r²SCAN ΔSCF on HSE06 geometries gives a Si atom (bonded to 1 O at 1.66 Å, 1 N at 1.70 Å and 2 Si at 2.33 to 2.42 Å; bonded to the added N; 1.1 Å into the Si from the interface) at a regular Si-Si bond with added N (charge -1; 1.0 Å into the Si from the interface) in a stack of nitrided SiO₂ film on the Si(001) substrate (remark: atoms' shifts narrowly missed their lab check; one small model of the interface; the frozen core made Si's shifts 12% too large in test molecules) a core-level Si 2p binding-energy shift (relative to the mean line inside the Si without the defect) of 0.96 eV.